Computed values

With HISS, we obtain for a Si dangling bond (backed by three Si, a centre of the Pb family) with added OH near the interface of SiO2 on Si(001) (model 3) (0.9 Å into the Si from interface 1) (remark: one site in one model; the site was built around H, so may be tight; a lower structure may be missing; includes a wider rearrangement of the stack; not checked against measurements) a binding energy with respect to a gas-phase OH radical, positive when bound, with charge q = 0 before and after of 5.28 eV, a binding energy (positive if bound) relative to a free OH radical (Fermi level at the VBM of Si) of 5.21 eV, a binding energy (positive if bound) relative to a free OH radical (Fermi level at mid-gap of Si) of 5.28 eV and a binding energy (positive if bound) relative to a free OH radical (Fermi level at the CBM of Si) of 5.07 eV.
With HISS, we obtain for a Si dangling bond (backed by three Si, a model of the Pb1 centre) with added OH near the interface of Si4O5N2 on (001) silicon (1.1 Å deep in Si, measured from interface 2) (remark: one site in one model; the site was built around H, so may be tight; a lower structure may be missing; not checked against measurements) a binding energy with respect to a gas-phase OH radical, positive when bound, with charge q = 0 before and after of 4.20 eV, a binding energy (positive if bound) relative to a free OH radical (Fermi level at the VBM of Si) of 3.98 eV, a binding energy (positive if bound) relative to a free OH radical (Fermi level at mid-gap of Si) of 4.20 eV and a binding energy (positive if bound) relative to a free OH radical (Fermi level at the CBM of Si) of 4.20 eV.